DFT results

PBE0-D3(BJ) on r2SCAN+rVV10 geometries gives the reaction Si-H + H2S → Si-SH + H2 of one molecule with one Si-H bond in hydrogenated amorphous silicon-carbon alloy (a-SiC:H) with 42 at.% H (model composition Si40C44H60) (local environment of one 1.49 Å bond selected for low product-state energy: target Si linked to 1 H and 3 C, outgoing H to 1 Si) (remark: not checked against measurements; the glass is a bond-switching model) an energy of the pre-reaction complex relative to the gas-phase molecule and the bare glass of 0.42 eV.
r2SCAN+rVV10 gives the reaction As-As + HF → As-F + H-As of one molecule with one As-As bond in amorphous As2Se3 (at one 2.57 Å bond picked for a low product, with the attacked As bonded to 2 Se and 1 As, and the leaving As to 2 Se and 1 As at angles of 97° and 98° to the bond) (remark: not checked against measurements; a learned potential made the glass) an energy of the pre-reaction complex relative to the gas-phase molecule and the bare glass of -0.33 eV.
rev-vdW-DF2 on r2SCAN+rVV10 geometries gives the reaction Nb-O + H2 → Nb-H + H-O of one molecule with one Nb-O bond in Nb2O5 with an amorphous structure (attack on the Nb of one NbO5 unit, at a 1.88 Å bond selected for a low-lying TS and product, leaving O shared by 2 Nb at an angle of 99°) (remark: not checked against measurements; a learned potential made the glass; the search is unsure in glasses with a metal) an energy of the pre-reaction complex relative to the gas-phase molecule and the bare glass of 0.58 eV.
PBE0-D3(BJ) on r2SCAN+rVV10 geometries predicts that the reaction Si-O + H2 → Si-H + H-O of one molecule with one Si-O bond in amorphous SiO_x network with stoichiometry x = 1.5 (represented by Si44O66) (one typical site, bond length 1.62 Å, attacked Si bound to 3 O and 1 Si, leaving O bound to 2 Si with a bond angle of 148°) (remark: not checked against measurements; the glass is a bond-switching model) has an energy of the pre-reaction complex relative to the gas-phase molecule and the bare glass of -0.04 eV.
r2SCAN on r2SCAN+rVV10 geometries predicts that the reaction Ge-S + NH3 → Ge-NH2 + H-S of one molecule with one Ge-S bond in GeS2 with an amorphous structure (one site chosen for a low-lying TS, d(Ge–S) = 2.14 Å, ∠Ge–S–Ge = 100°, 3 S on the attacked Ge, 2 Ge on the leaving S) (remark: not checked against measurements; a learned potential made the glass) has an energy of the pre-reaction complex relative to the gas-phase molecule and the bare glass of -1.73 eV.
r2SCAN on r2SCAN+rVV10 geometries predicts that the reaction Si-CH3 + H2S → Si-SH + CH4 of one molecule with one Si-CH3 bond in OSG network (SiCOH) of composition Si30C10O55H30 with a third as many CH3 groups as silicon atoms (site selected as typical, Si–C distance 1.84 Å, first shell of 3 O and 1 C for the attacked Si, 3 H and 1 Si for the leaving C, Si–C–neighbor angles 107°, 113°, 114°) (remark: not checked against measurements; the glass is a bond-switching model) has an energy of the pre-reaction complex relative to the gas-phase molecule and the bare glass of -0.19 eV.
PBE0-D3(BJ) on r2SCAN+rVV10 geometries gives the reaction In-O + H2S → In-SH + H-O of one molecule with one In-O bond in InGaZnO4 with an amorphous structure (one typical site with d(In–O) = 2.12 Å, CN(attacked In) = 5 O, CN(leaving O) = 4 In, ∠In–O–In = 90°, 99° and 117° to this bond) (remark: not checked against measurements; a learned potential made the glass; other bonds change too; the search is unsure in glasses with a metal) an energy of the pre-reaction complex relative to the gas-phase molecule and the bare glass of 3.19 eV.
r2SCAN on r2SCAN+rVV10 geometries predicts that the reaction C-C + HBr → C-Br + H-C of one molecule with one C-C bond in a-C:H with 36 at.% H (modeled as C96H54) (one typical site, d(C–C) = 1.58 Å, attacked C bound to 2 H + 2 C, leaving C to 1 H + 3 C, ∠(attacked–leaving–neighbor) = 101°, 106°, 113°) (remark: not checked against measurements; the glass is a bond-switching model) has an energy of the pre-reaction complex relative to the gas-phase molecule and the bare glass of 1.16 eV.
r2SCAN on r2SCAN+rVV10 geometries predicts that the reaction Si-O + CH3OH → Si-OCH3 + H-O of one molecule with one Si-O bond in amorphous La2Si2O7 (at one 1.62 Å bond picked for a low transition state, with the attacked Si bonded to 4 O, and the leaving O to 1 Si and 2 La at angles of 85° and 125° to the bond) (remark: not checked against measurements; a learned potential made the glass; other bonds change too; the search is unsure in glasses with a metal) has an energy of the pre-reaction complex relative to the gas-phase molecule and the bare glass of -0.60 eV.
PBE0-D3(BJ) on r2SCAN+rVV10 geometries predicts that the reaction Ta-N + H2S → Ta-SH + H-N of one molecule with one Ta-N bond in amorphous Ta3N5 (at one 2.09 Å bond picked as typical, with the attacked Ta bonded to 5 N, and the leaving N to 4 Ta at angles of 97°, 99° and 148° to the bond) (remark: not checked against measurements; a learned potential made the glass; other bonds change too; the search is unsure in glasses with a metal) has an energy of the pre-reaction complex relative to the gas-phase molecule and the bare glass of 1.15 eV.
r2SCAN+rVV10 predicts that the reaction Se-Se + HBr → Se-Br + H-Se of one molecule with one Se-Se bond in GeSe2 with an amorphous structure (at one typical 2.34 Å bond, attacked Se bonded to 1 Se and 1 Ge, leaving Se bonded to 1 Se and 1 Ge at 102° to the bond) (remark: not checked against measurements; a learned potential made the glass) has an energy of the pre-reaction complex relative to the gas-phase molecule and the bare glass of -0.47 eV.
r2SCAN+rVV10 gives the reaction Sn-O + H2O → Sn-OH + H-O of one molecule with one Sn-O bond in ZnSnO3 with an amorphous structure (reacting bond 2.29 Å, picked for a low product, attacked Sn CN(O) = 6, leaving O CN = 2 Zn + 2 Sn, angles to the bond 97°/102°/133°) (remark: not checked against measurements; a learned potential made the glass; the search is unsure in glasses with a metal) an energy of the pre-reaction complex relative to the gas-phase molecule and the bare glass of -0.59 eV.
r2SCAN on r2SCAN+rVV10 geometries predicts that the reaction B-O + HBr → B-Br + H-O of one molecule with one B-O bond in borophosphosilicate glass with three B and two P to 14 Si (modelled as Si28B6P4O75) (at one 1.37 Å bond picked for a low transition state, with the attacked B bonded to 3 O, and the leaving O to 1 B and 1 Si at an angle of 118° to the bond) (remark: not checked against measurements; the glass is a bond-switching model) has an energy of the pre-reaction complex relative to the gas-phase molecule and the bare glass of -0.11 eV.
PBE0-D3(BJ) on r2SCAN+rVV10 geometries gives the reaction Si-C + HBr → Si-Br + H-C of one molecule with one Si-C bond in amorphous silicon oxycarbide with 9% C and no H (modelled as Si42C10O64) (at one 1.88 Å bond picked for a low transition state, with the attacked Si bonded to 2 O and 2 C, and the leaving C to 4 Si at angles of 87°, 109° and 139° to the bond) (remark: not checked against measurements; the glass is a bond-switching model) an energy of the pre-reaction complex relative to the gas-phase molecule and the bare glass of -0.48 eV.
PBE0-D3(BJ) on r2SCAN+rVV10 geometries predicts that the reaction Si-O + NH3 → Si-NH2 + H-O of one molecule with one Si-O bond in ZrSiO4 with an amorphous structure (single site picked for low TS energy, d(Si–O) = 1.64 Å, attacked Si coordination 4 O, leaving O coordination 1 Si + 2 Zr, angles to the bond at that O = 100°, 137°) (remark: not checked against measurements; a learned potential made the glass; other bonds change too; the search is unsure in glasses with a metal) has an energy of the pre-reaction complex relative to the gas-phase molecule and the bare glass of -1.03 eV.
rev-vdW-DF2 on r2SCAN+rVV10 geometries predicts that the reaction Mg-O + HF → Mg-F + H-O of one molecule with one Mg-O bond in MgAl2O4 with an amorphous structure (one Mg–O bond (1.96 Å, chosen for a low saddle-point energy), Mg under attack 5-fold coordinated by O, leaving O shared by 2 Al and 1 Mg at 109° and 133° to the bond) (remark: not checked against measurements; a learned potential made the glass; other bonds change too; the search is unsure in glasses with a metal) has an energy of the pre-reaction complex relative to the gas-phase molecule and the bare glass of -0.48 eV.
rev-vdW-DF2 on r2SCAN+rVV10 geometries predicts that the reaction Al-O + HCl → Al-Cl + H-O of one molecule with one Al-O bond in Al2SiO5 with an amorphous structure (one scissile bond of 1.92 Å selected for a low-lying transition state, with 5 O around the target Al and 3 Al around the leaving O, whose other bonds are at 124° and 127° to it) (remark: not checked against measurements; a learned potential made the glass; the search is unsure in glasses with a metal) has an energy of the pre-reaction complex relative to the gas-phase molecule and the bare glass of -0.57 eV.
r2SCAN on r2SCAN+rVV10 geometries predicts that the reaction Si-Si + NH3 → Si-NH2 + H-Si of one molecule with one Si-Si bond in amorphous SiOₓ with x = 1.75 (modelled as Si40O70) (at one 2.32 Å bond picked as typical, with the attacked Si bonded to 3 O and 1 Si, and the leaving Si to 2 O and 2 Si at angles of 106°, 106° and 117° to the bond) (remark: not checked against measurements; the glass is a bond-switching model; other bonds change too) has an energy of the pre-reaction complex relative to the gas-phase molecule and the bare glass of 0.11 eV.
rev-vdW-DF2 on r2SCAN+rVV10 geometries predicts that the reaction Ge-Se + H2 → Ge-H + H-Se of one molecule with one Ge-Se bond in amorphous GeSe (at one 2.4 Å bond picked for a low product, with the attacked Ge bonded to 4 Se, and the leaving Se to 2 Ge at an angle of 94° to the bond) (remark: not checked against measurements; a learned potential made the glass) has an energy of the pre-reaction complex relative to the gas-phase molecule and the bare glass of 0.22 eV.
r2SCAN on r2SCAN+rVV10 geometries gives the reaction Si-O + H2O → Si-OH + H-O of one molecule with one Si-O bond in amorphous TiSi2O6 (at one 1.61 Å bond picked for a low transition state, with the attacked Si bonded to 4 O, and the leaving O to 1 Si and 2 Ti at angles of 111° and 138° to the bond) (remark: not checked against measurements; a learned potential made the glass; other bonds change too; the search is unsure in glasses with a metal; counted from a lower form of the glass) an energy of the pre-reaction complex relative to the gas-phase molecule and the bare glass of -0.91 eV.
PBE0-D3(BJ) on r2SCAN+rVV10 geometries gives the reaction Si-C + HBr → Si-Br + H-C of one molecule with one Si-C bond in carbon-bridged OSG (SiCOH) with bridging CH2:O = 1:3 (model Si32C16O48H32) (site selected as typical, Si–C distance 1.85 Å, first shell of 2 O and 2 C for the attacked Si, 2 H and 2 Si for the leaving C, Si–C–neighbor angles 109°, 109°, 110°) (remark: not checked against measurements; the glass is a bond-switching model) an energy of the pre-reaction complex relative to the gas-phase molecule and the bare glass of 0.20 eV.
r2SCAN+rVV10 predicts that the reaction Si-H + H2 → Si-H + H2 of one molecule with one Si-H bond in a-SiCN:H with 21 at.% H (modeled as Si46N32C26H28) (one typical bond, r(Si–H) = 1.49 Å, CN(attacked Si) = 1 H + 2 N + 1 C, CN(leaving H) = 1 Si) (remark: not checked against measurements; the glass is a bond-switching model; this glass's gap and easiest reactions may be those of defects) has an energy of the pre-reaction complex relative to the gas-phase molecule and the bare glass of -0.15 eV.
r2SCAN on r2SCAN+rVV10 geometries gives the reaction Ga-O + NH3 → Ga-NH2 + H-O of one molecule with one Ga-O bond in Ga2O3 with an amorphous structure (one site chosen for a low-lying TS, d(Ga–O) = 1.78 Å, ∠Ga–O–Ga = 140°, 4 O on the attacked Ga, 2 Ga on the leaving O) (remark: not checked against measurements; a learned potential made the glass; other bonds change too; the search is unsure in glasses with a metal) an energy of the pre-reaction complex relative to the gas-phase molecule and the bare glass of 0.12 eV.
r2SCAN+rVV10 predicts that the reaction B-O + HCl → B-Cl + H-O of one molecule with one B-O bond in BSG oxide with a 4:15 B-to-Si atomic ratio (simulation cell Si30B8O72) (B–O scission at a site chosen as representative, 1.37 Å bond, target B bound to 3 O, leaving-group O shared by 1 B and 1 Si with a bridging angle of 131°) (remark: not checked against measurements; the glass is a bond-switching model) has an energy of the pre-reaction complex relative to the gas-phase molecule and the bare glass of -0.21 eV.